DFT results

1. RbNaPbO3 (P21/m): r²SCAN+rVV10 volume 16.4 Å³/atom
2. Ga<sub>2</sub>Mg<sub>3</sub>Se<sub>6</sub> (R3, no. 146): r²SCAN volume 26.5 Å³/atom